RuSr3O6 (P21/c) was studied in r2SCAN meta-GGA, where its N(EF) equals 0.36 per eV per atom.
Within HSE06 hybrid DFT, Rb2ThS4H2 (C2/m) is found to have a calculated minimum direct band gap of 3.44 eV, a calculated electronic band gap Eg with SOC included of 3.45 eV and a calculated Eg^dir (with SOC) of 3.45 eV.
Within r2SCAN+U, VB4O7 (Cmcm) is found to have a convex hull distance ΔE_hull of 45 meV atom⁻¹ and a theoretical density of 3.68 g cm⁻³.
Within r2SCAN meta-GGA, InCoFeNb (F-43m) is found to have a net magnetic moment μ of 0.00 μB per atom.
Within r2SCAN meta-GGA, VMn2Co (Fm-3m) is found to have a first-neighbor distance r(Mn–Co) of 2.53 angstrom and a first-neighbor distance r(V–Mn) of 2.53 angstrom.
Within HSE06 hybrid DFT, ordered Hf0.5Zr0.5Se2 (C2/m) is found to have a calculated band gap of 0.93 eV.
Within r2SCAN+rVV10, MoSb (P4/nmm) is found to have a bare plasma frequency ωpl of 4.46 eV, an rms band velocity at the Fermi level of 5.76 ×10⁵ m/s, a ρ0λ product of 15.1 ×10⁻¹⁶ Ω m², a smallest intraband plasma frequency of 1.41 eV, a maximum plasma frequency of 5.37 eV and a resistivity × MFP along the best axis of 10.5 ×10⁻¹⁶ Ω m².
IrCo2Y2B6 (Cmmm) was studied in r2SCAN meta-GGA, where its bulk modulus B0 equals 217 GPa.
CsUS3 (P63/mmc) was studied in r2SCAN+rVV10, where its mean atomic volume equals 31.9 Å3/atom.
Within r2SCAN+rVV10, Sc2SrSe4 (Pnma) is found to have a splitting of the top two valence bands of 0.12 eV.
ordered Mg0.5Hg0.5S (P3m1) was studied in r2SCAN meta-GGA, where its me* equals 0.16 mₑ.
Within r2SCAN+rVV10 shifted to the HSE06 gap, SnHg2KBr8 (P-1) is found to have a refractive index extrapolated to infinite wavelength of 2.30, an electronic part of the relative permittivity (εel) of 5.28, a real refractive index (589 nm) of 2.20, a birefringence Δn at long wavelengths of 0.367, a 589 nm birefringence of 0.328 and a lowest photon energy with direct absorption coefficient α_dir ≥ 1 μm⁻¹ of 0.86 eV.